First-principles data

Q: What does r²SCAN give for AgAl₃Ba₂Ge₄ (space group P4̄m2)?
A: The imaginary part of the interband dielectric function at 0.5 eV is 41, the imaginary part of the interband dielectric function at 0.75 eV is 26, the imaginary part of the interband dielectric function at 1 eV is 13, the imaginary part of the interband dielectric function at 1.25 eV is 9.8, the imaginary part of the interband dielectric function at 1.5 eV is 15 and the imaginary part of the interband dielectric function at 2 eV is 22.

Task: estimate the r²SCAN result for Ga₄IrPtY₂ (space group Amm2).
Answer: imaginary part of the interband dielectric function at 0.5 eV 41, imaginary part of the interband dielectric function at 0.75 eV 26, imaginary part of the interband dielectric function at 1 eV 19, imaginary part of the interband dielectric function at 1.25 eV 19, imaginary part of the interband dielectric function at 1.5 eV 18 and imaginary part of the interband dielectric function at 2 eV 21

Task: estimate the r²SCAN result for CaPdSiZn₂ (space group Imm2).
Answer: nearest-neighbour bond length d(Pd–Si) 2.42 Å, nearest-neighbour bond length d(Zn–Si) 2.43 Å and nearest-neighbour bond length d(Ca–Zn) 3.18 Å

Task: estimate the r²SCAN result for LaNi₂P₂Sr (space group P3̄m1).
Answer: EFG Vzz (P) -1.81 ×10²¹ V/m² and asymmetry parameter of the electric field gradient at P 0.00